Calculated properties

At the DFT-LDA level, Nb2BSb in P63/mmc shows a density of states N(E) averaged over approximately E_F ± 0.2 eV of 0.346 states/eV per atom. At the DFT (r2SCAN) level, NiCu3 in Pmmm shows a density of states N(E) averaged over approximately E_F ± 0.2 eV of 0.508 states/eV per atom, a Fermi-surface average of v_F of 4.808 10⁵ m/s, a directionally averaged bare plasma frequency of 6.092 eV, an orientation-averaged ρλ product of 8.293 10⁻¹⁶ Ω m² and an energy relative to the I4/mmm phase of -0.69 meV/atom. According to DFT-LDA, Si3Ti2V in Amm2 (+1.6% equibiaxial strain in (100), other strain components zero) has a density of states N(E) averaged over approximately E_F ± 0.2 eV of 0.702 states/eV per atom. At the r2SCAN+SOC level, ordered Mg0.4Hg0.6S in R-3m shows a density of states N(E) averaged over approximately E_F ± 0.2 eV of 0.254 states/eV per atom. At the optB86b-vdW level, Al2CuRh3 in P4/mmm shows a density of states N(E) averaged over approximately E_F ± 0.2 eV of 0.506 states/eV per atom. At the MS0 level, AgCo3NbNi in R3m (+1.5% equibiaxial strain in (0001), other strain components zero) shows a density of states N(E) averaged over approximately E_F ± 0.2 eV of 0.596 states/eV per atom, a spin polarization near E_F of -0.94 % and a highest spin magnetic moment among all atomic sites of 1.446 Bohr magnetons. According to BEEF-vdW, Ni2Si3 in Immm (in the Al3Ni2 lattice) has a density of states N(E) averaged over approximately E_F ± 0.2 eV of 0.536 states/eV per atom. At the r2SCAN+SOC level, AgCuIrTi in F-43m (in the TiIrPdCu lattice) shows a density of states N(E) averaged over approximately E_F ± 0.2 eV of 0.594 states/eV per atom and a Fermi-surface average of v_F of 4.125 10⁵ m/s. At the DFT (PBEsol) level, Ta2TiW3 in P4/mmm shows a density of states N(E) averaged over approximately E_F ± 0.2 eV of 1.027 states/eV per atom, an arithmetic mean of the Voigt and Reuss shear moduli of 68.33 GPa, a VRH-averaged elastic modulus E of 187.2 GPa, an elastic modulus C11 of 348.0 GPa, an elastic modulus C12 of 185.9 GPa and an elastic modulus C13 of 187.3 GPa. According to optB88-vdW, As2O2Se in I4/mmm has a density of states N(E) averaged over approximately E_F ± 0.2 eV of 0.079 states/eV per atom. At the DFT (PBEsol) level, AgCoHf4 in P4/mmm shows a density of states N(E) averaged over approximately E_F ± 0.2 eV of 0.616 states/eV per atom, a spin polarization near E_F of -12.51 %, an arithmetic mean of the Voigt and Reuss shear moduli of 59.66 GPa, a VRH-averaged elastic modulus E of 155.9 GPa, an elastic modulus C11 of 227.1 GPa and an elastic modulus C12 of 81.81 GPa. At the HISS level, Li5Se in P-62m shows a density of states N(E) averaged over approximately E_F ± 0.2 eV of 0.319 states/eV per atom. According to DFT (r2SCAN), CrSi2-type tantalum digermanide (at 10 GPa) has a density of states N(E) averaged over approximately E_F ± 0.2 eV of 0.333 states/eV per atom. According to MGGAC, ordered Ta3Te1.5S0.5 in Amm2 (uniaxial [010] strain of -3%, laterally clamped) has a density of states N(E) averaged over approximately E_F ± 0.2 eV of 0.548 states/eV per atom. According to DFT (PBEsol), FeB-type LaSi in Pnma has a density of states N(E) averaged over approximately E_F ± 0.2 eV of 0.889 states/eV per atom, an arithmetic mean of the Voigt and Reuss shear moduli of 42.41 GPa, a VRH-averaged elastic modulus E of 106.8 GPa, an isotropic Poisson ratio (VRH) of 0.259, an aggregate compressional wave velocity V_P of 4.824 km s⁻¹ and a polycrystalline transverse sound velocity of 2.752 km s⁻¹. According to DFT (PBEsol), ordered GaP0.5Sb0.5 in C2/m has a density of states N(E) averaged over approximately E_F ± 0.2 eV of 0.424 states/eV per atom, a Fermi-surface average of v_F of 9.140 10⁵ m/s, an arithmetic mean of the Voigt and Reuss shear moduli of 23.42 GPa, a VRH-averaged elastic modulus E of 63.68 GPa, an isotropic Poisson ratio (VRH) of 0.359 and an aggregate compressional wave velocity V_P of 4.163 km s⁻¹.